r²SCAN+D3(BJ)-ATM predicts that tetragonal Sc4 Zn1 Zr1 [P4/mmm, #123] has a density of states within about 0.2 eV of the Fermi level of 1.149 states/eV per atom.
HSE12s predicts that the (001) surface of ReAl12 [Im-3] (3.7 Å film) has a density of states within about 0.2 eV of the Fermi level of 0.448 states/eV per atom.
r²SCAN gives the tetragonal Al1 Ir2 W1 (110) surface [P4/mmm, #123] (film thickness 10.0 Å) a density of states within about 0.2 eV of the Fermi level of 0.598 states/eV per atom.
r²SCAN gives Ag3Zn3Ga2 [C2/m] a density of states within about 0.2 eV of the Fermi level of 0.263 states/eV per atom.
PBEsol predicts that the (010) surface of Zr2Ti3RuN6 [C2/m] (9.2 Å film) has a density of states within about 0.2 eV of the Fermi level of 0.697 states/eV per atom.
WC gives the Heusler NbNi$_{2}$Ga (110) surface [Fm$\bar{3}$m, #225] (film thickness 8.4 Å) a density of states within about 0.2 eV of the Fermi level of 0.773 states/eV per atom.
r²SCAN predicts that the orthorhombic Cu2 Ga1 Ni3 (100) surface [Cmmm, #65] (film thickness 5.5 Å) (remark: doubtful) has a density of states within about 0.2 eV of the Fermi level of 0.883 states/eV per atom.
PBEsol gives the tetragonal Al4 Fe5 W1 (101) surface [P4/mmm, #123] (film thickness 8.5 Å) a density of states within about 0.2 eV of the Fermi level of 0.796 states/eV per atom, a spin polarisation near the Fermi level of -5.83 % and a largest spin moment on one atom of 2.680 μB.